First-principles data

Q: What does DFT (LDA) give for MoCrC$_{2}$ [P$\bar{3}$m1, No. 164]?
A: The formation energy is -0.03 eV/atom.

Task: estimate the DFT (LDA) result for ordered Mg$_{0.5}$Zn$_{0.5}$O [R$\bar{3}$m, No. 166].
Answer: formation energy -2.42 eV/atom

Q: What does DFT-PBEsol give for Al5PAs4 [R3m]?
A: The formation energy is -0.46 eV/atom.

Task: estimate the WC result for AgBiV$_{4}$O$_{12}$ [P$\bar{1}$, No. 2] (remark: doubtful: it includes the strain energy of another functional's geometry).
Answer: formation energy -2.03 eV/atom